Simulation summary

formula; space group; case; theory; remark; result
TiPo (101̄0); P6₃/mmc, hexagonal; 9.7 Å thick film; rev-vdW-DF2; doubtful: it includes the strain energy of another functional's geometry; surface energy 0.73 J m⁻²
Li₂BrI (110); I4̄2d, tetragonal; 4.3 Å thick film; HSE06; -; surface energy 0.12 J m⁻²
Ta5Co; C2/m; (100) surface, 19.2 Å film; HSE12s; doubtful: it includes the strain energy of another functional's geometry; surface energy 3.19 J m⁻²
Ta₃Ti₂VC₆; P1̄, triclinic; neutral nitrogen at an interstitial site (Nᵢ), 24-atom simulation cell; rMS-RPBEl; -; electronic density of states near the Fermi level (within about 0.4 eV) 0.330 states/eV per atom